Simulation summary

H3Se2 (No. 1), at 1 GPa; r²SCAN (remark: doubtful); directionally averaged hole effective mass (harmonic mean) 1.918 m_e